DFT results

- low-quartz SiO2(0001), bare, siloxane-terminated, C atom (in C9H24HfN3; bonded to 3 H and N; one of 3 alike) of the adsorbed product of the step Hf(NEtMe)4 → Hf(NEtMe)3* + NEtMe*, adsorbed at a surface density of 0.70 × 10¹⁴ per cm²: r2SCAN on r2SCAN+rVV10 geometries (remark: the product may have lower forms) ground-state Bader charge of C 0.39 e, net Bader charge of the core-ionized carbon atom, core-hole charge included -0.75 e, ΔN_Bader of the adsorbate (core-hole state minus ground state, overestimates charge transfer) 0.11, range of initial-state C 1s core-level shifts among like atoms (max − min) 0.28 eV